Within vdW-DF-C09, the (110) surface of W4Mo5 (I4/mmm) (13.3 Å film) (remark: doubtful: it includes the strain energy of another functional's geometry) is found to have a surface energy of 3.60 J/m2.